First-principles data

[r2SCAN meta-GGA] YRu2B2 in Fddd, (101) surface: r2SCAN E_ads(H₂O, molecular) = -1.14 eV
[RPBE] NaCl-type scandium monoxide(100) surface: RPBE ΔE_ads(*H) = -0.41 eV